[rev-vdW-DF2//r²SCAN+rVV10] hydroxylated bixbyite Y2O3(111), with 3.1 bridging OH per nm², reaction OH* + MeOH → OMe* + H2O (surface group's replacement), 1.94 nm² cell (remark: not checked against measurements; the product isn't quite the equation's): reaction energy from separated reactants to separated products = -0.01 eV, energy of reaction with all products still adsorbed, relative to the isolated reactants = -1.01 eV, energy of desorption of the volatile reaction product = 1.00 eV
[r²SCAN+rVV10] F-terminated monoclinic HfO₂(001) (7.6 bridging F/nm²), C atom (bonded to H and 2 C; one of 5 alike) of intact adsorbed aniline, coverage = 0.95/nm2 (remark: one of several forms of this termination; the surface is metastable, as it has a lower form): bond distance R(C–H) = 1.08 Å, length of the C–C bond = 1.39 Å, vertical offset Δz from the highest non-H atom of the pre-adsorption surface = 2.5 Å